Simulation summary

- Si(001)-2x1:H, reaction Si2H6(g) + H* → Si2H5* + H2(g) (exchange with a surface group; the molecule's Si atom gives one of its own H atoms to the leaving group, and takes the surface's) at a surface Si atom, 2.36 nm² supercell: r²SCAN+rVV10 ΔE_ZPE of the intrinsic activation barrier (adsorbed state → TS) -0.12 eV, difference in zero-point energy between the transition state and the separated reactants -0.07 eV, ZPE contribution to the adsorption energy of the precursor state before reaction 0.04 eV, difference in zero-point energy between the separated products and the separated reactants (products minus reactants) -0.10 eV